Simulation summary

[PET-MAD] YCuGe(10-12) slab (space group P63/mmc): adsorption energy of whole CH4 by a learned potential, which relaxed the structures = -0.43 eV, energy of CH4's fragments side by side by a learned potential, which relaxed the structures = -0.57 eV
[DFT-r2SCAN] ScTaN2(10-12) slab (space group P63/mmc): work function = 3.96 eV
[DFT-HSE06] NaVMoO6 (space group P21/m): calculated band gap = 4.15 eV
[r2SCAN+rVV10] MgTaO2N (space group P21/m), (001) surface: surface energy = 0.25 J/m2
[VASP (PBEsol with hybrid band edges)] SnS, doped with 10^19.55 cm⁻³ Na, grown at 500 °C with anion share 1 (remark: in holes, at the solubility limit): log10 of the doping limit per cm³ = 20.23
[our DFT code (PBEsol)] AlN: AlN with 3 N, 1 Sc and 1 Si added, and 2 Al removed, in charge state +1, structure 759b6d: energy from the start = 0.42 eV
[our DFT code (r2SCAN)] GaAs doped to 10^19.3 cm⁻³ with zinc, grown at 720 °C in 10^−1 bar of hydrogen with the anion chemical potential a fraction 0.9 of the way from the anion-poor to the anion-rich limit, and subsequently annealed at 550 °C: log10 of the holes per cm³ = 19.30, acceptor level = 0.0222 eV, log10 of the compensating charge per cm³ = 15.81, supersaturation = -0.440 eV
[DFT-r2SCAN] LuCuS2 (space group P3m1): bulk modulus = 84 GPa
[DFT-r2SCAN] Y3NiGa (space group C2/m): formation energy = -0.44 eV/atom
[the learned potential PET-MAD, at its own relaxed structure and not DFT's] Zr4In3Sn2N3 (space group P-3m1): volume in a learned potential, at its own relaxed structure = 18.58 Å³ per atom, formation energy in a learned potential, at its own relaxed structures = -1.011 eV per atom, energy above rivals in a learned potential, at its own relaxed structures = 79 meV per atom
[VASP (PBEsol, Makov-Payne)] fourfold-coordinated vacancy adjacent to one Sn dopant in polar HfO2 at Δμ(O) = −3.9 eV: depth of the first electron = 2.33 eV, optical depth of the first electron = 3.61 eV, correlation energy U = -0.445 eV
[DFT-HSE06] KH4F5 (space group I-42m): calculated band gap = 9.87 eV